DFT results

When the band of the O-H stretch of hydrogen-bonded OH bonded to Si (the lower in wavenumber of 2 such; one mode per cell) at the reacting site after the step O-H* + SiMe2(NMe2)2 → O-SiMe2(NMe2)* + HNMe2 on hydroxylated α-cristobalite SiO2(101) (single silanols, 4.9 OH/nm²) (supercell cross-section 1.6 nm²) is calculated with DFT (PBEsol) (remark: not checked against measurements; the product may have lower forms), the integrated IR absorption intensity per cell, polarised along the surface normal is 1400 km/mol.

When the band of the rock of CH3 bonded to C (mixed with the C-C stretch of CH3 bonded to C; rock of CH3 bonded to N; the 2nd highest in wavenumber of 4 such; 4 modes per cell) at the reacting site after the step Si-H* + Hf(NEtMe)4 → Si-Hf(NEtMe)3* + HNEtMe on Si(100)-(2×1):H with one H bonded to each Si of every dimer (supercell cross-section 1.2 nm²) is calculated with DFT (PBEsol) (remark: not checked against measurements; the product may have lower forms; rough, from few k-points), the infrared intensity per cell, sum of the two in-plane polarizations is 7.0 km/mol.

When the band of the skeletal bend at N bonded to two C and two Hf (mixed with the rock of CH3 bonded to N; the higher in wavenumber of 2 such; one mode per cell) at the reacting site after the step SiMe3(NMe2) → SiMe3* + NMe2* on clean (-111) surface of HfO2 in the monoclinic phase (supercell cross-section 1.3 nm²) is calculated with r²SCAN+rVV10 (remark: not checked against measurements; the product may have lower forms), the integrated IR absorption intensity per cell, polarised along the surface normal is 3.1 km/mol.

We ran DFT (PBEsol) on the band of the bend of OH bonded to two Al (the 5th highest in wavenumber of 6 such; one mode per cell) on amorphous Al2O3 with 7.2 OH per nm² (1.1 nm² cell) (remark: not checked against measurements; one small patch, and a learned potential made the glass; rough, from few k-points) and found that its infrared intensity per cell, sum of the two in-plane polarizations is 340 km/mol.

We ran rev-vdW-DF2 on the band of the C-C stretch of CH3 bonded to C (mixed with the rock of CH3 bonded to C; one mode per cell) at the reacting site after the step N-H* + Hf(NEtMe)4 → N-Hf(NEtMe)3* + HNEtMe on β-Si3N4(0001) with 6.0 NH2 and 6.0 NH per nm² (1.5 nm² cell) (remark: not checked against measurements; the product may have lower forms) and found that its integrated IR absorption intensity per cell, polarised along the surface normal is 1.3 km/mol.

When the band of the symmetric C-H stretch of CH2 bonded to C and N (2 modes per cell) at the reacting site after the step Ge-H* + Hf(NEtMe)4 → Ge-Hf(NEtMe)3* + HNEtMe on Ge(100)-(2×1):H with one H bonded to each Ge of every dimer (supercell cross-section 1.3 nm²) is calculated with r²SCAN+rVV10 (remark: not checked against measurements; this method's intensities are noisy on Si and Ge, and weak ones by twofold or more; the product may have lower forms), the integrated IR absorption intensity per cell, polarised along the surface normal is 2.9 km/mol.